First-principles data

FeCr3Zr2 (Amm2) was studied in DFT (PBE), where its magnetic moment equals 0.13 Bohr magnetons per atom.